Calculated properties

| Formula | Symmetry | Functional | Lowest optical phonon at the zone centre (negative if imaginary) [cm⁻¹] |
|---|---|---|---|
| BaCaAgBi | F-43m | DFT (r2SCAN) | 53.94 |